{"formula": "unsupported ultrathin film of rutile-phase GeO2 (P42/mnm) consisting of 3 cation planes parallel to (101)", "case": "adsorbate-free", "xc": "one-shot HSE06 on r²SCAN+rVV10 orbitals and geometries", "remark": "this method missed its lab check; it may have no barrier to the lower form; only metastable; the k-mesh can miss a band edge", "ionisation potential from the bulk valence band maximum averaged over the two faces [eV]": 8.44}
{"formula": "interstitial H in a stack of orthorhombic Hf0.5Zr0.5O2 between W(001) electrodes", "case": "3.0 Å inside the electrode from interface 1, 7.5×10¹³ per cm²", "xc": "DFT (PBEsol)", "remark": "one site in one model", "hydrogen Bader charge [e]": -0.52}
{"formula": "InGaZnO4 (amorphous)", "case": "Ga atom (bonded to 4 O; 2.59 Å from the defect) at interstitial H (charge -1; as a hydroxyl; nearest metals Zn at 2.3 Å, Ga at 2.3 Å, Ga at 2.5 Å, Ga at 2.6 Å and Zn at 2.9 Å)", "xc": "DFT (r2SCAN)", "remark": "such values missed their lab check; a learned potential made the glass; it may ionize in a larger cell; metals trap two of the electrons, and in HSE06 such forms are almost never as stable as charge +1", "C_Q(⁷¹Ga) [MHz]": 10.4, "EFG asymmetry parameter η": 0.61}
{"formula": "orthorhombic titanium monosilicide", "sg": "Pnma", "case": "H trapped at a vacancy of Si", "xc": "RPBE on rescaled r²SCAN geometries", "remark": "not checked against measurements", "log10 of the vacancy-to-host-atom ratio at which half of the hydrogen is trapped at 100 °C": -14.7, "log10 of the vacancy-to-host-atom ratio at which half of the hydrogen is trapped at 400 °C": -8.3, "log10 of the vacancy-to-host-atom ratio at which half of the hydrogen is trapped at 800 °C": -5.3}
{"formula": "cubic titanium mononitride", "sg": "Fm-3m", "case": "Ag diffusion by exchange with a vacancy, on the Ti sublattice, in a pair with one Ti vacancy", "xc": "PBEsol on r²SCAN geometries", "remark": "not checked against measurements; activation energies built on it missed their lab check", "migration barrier in all three dimensions [eV]": 3.44, "highest saddle-point energy for solute jumps, relative to the most stable solute–vacancy pair [eV]": 0.56}
{"formula": "elementary step CH2C(O)CHC(CH)O* + O* → CH2C(O)CHC(C)O* + OH* on Ru(10-11)", "xc": "harmonic transition-state theory on rev-vdW-DF2", "remark": "this method missed its lab check on barriers", "log10 of the forward rate constant in s⁻¹ at 200 °C, per site at unit coverages": -2.2, "log10 of the forward rate constant in s⁻¹ at 300 °C, per site at unit coverages": 0.5, "log10 of the forward rate constant in s⁻¹ at 400 °C, per site at unit coverages": 2.4, "base-10 logarithm of the per-site reverse rate constant in s⁻¹ at 300 °C and unit coverages": 1.7}
{"formula": "pre-reaction complex of the gas-phase protolysis RhCl(PF3)2 + N2H4 → Rh(NH2NH)(PF3)2 + HCl", "case": "spin singlet", "xc": "ωB97X-D3(BJ)", "Rh-Cl internuclear distance for the bond broken in going from reactants to products [Å]": 2.34, "Mayer bond index of the Rh-Cl bond that the reaction cleaves": 0.71, "H-N internuclear distance for the bond broken in going from reactants to products [Å]": 1.02, "Mayer bond index of the H-N bond that the reaction cleaves": 0.97, "distance between the Rh and N atoms that become bonded in the reaction [Å]": 2.15, "Mayer bond index of the Rh-N bond that the reaction creates": 0.48}
{"formula": "Sc3TlC", "sg": "Pm-3m", "case": "r2SCAN structure", "xc": "HSE06 + Boltzmann transport with a constant mean free path", "remark": "the same calculation in r2SCAN missed its lab check; its Fermi surface is small, so slight doping could change this greatly", "single-band carrier concentration at 295 K from the absolute value of the mean RH [×10²² cm⁻³]": 0.0237, "carrier Hall mobility normalised to a mean free path of 1 nm at 295 K [cm²/Vs]": 7.19}